First-principles data

At the DFT (PBEsol) level, cubic Sc3AlO (space group Pm-3m, cubic) shows a volume of 16.3 Å3/atom.

At the r2SCAN meta-GGA level, the (10-1) surface of HfTi5N6 (space group C2/m) shows a surface energy γ of 1.51 J m-2.

At the r2SCAN meta-GGA level, trigonal ZrGe2O6 (space group P-31m, trigonal) shows a density of 5.87 g/cm3, a formation energy with respect to competing phases of 35 meV atom⁻¹ and a cohesive energy (E_coh) of 5.83 eV atom⁻¹.

According to Boltzmann equation in the hybrid HSE06+D3, orthorhombic MoOF3 (space group Imm2, orthorhombic) (temperature: 300) has an average phonon linewidth as a percentage of frequency at 300 K from a BTE calculation at the HSE06 level of 4.37 % and a fractional contribution of the wave-like channel to κph at T = 300 K (BTE, HSE06 force constants) of 6.53 %.